ωB97M-V/SMD//B3LYP-D4 with no outer waters run on aqueous species ReO3Cl(OH)(H2O)⁻, distorted octahedral, singlet finished: net atomic charge of rhenium from intrinsic atomic orbitals = 2.14 e, IAO-derived charge of ligand Cl = -0.68 e, net IAO charge on coordinated hydroxide = -0.50 e, mean IAO partial charge per oxo oxygen = -0.69 e, q_IAO(H2O ligand) = 0.11 e, intrinsic atomic orbital (IAO) charge of the most positive hydrogen = 0.426 e
ωB97M-V//ωB97X-D3(BJ) run on gaseous Ir(CO)(NCMe), name: (acetonitrile)(carbonyl)iridium (remark: not checked against measurements; a ground state's spin is unsure) finished: AEA = 0.12 eV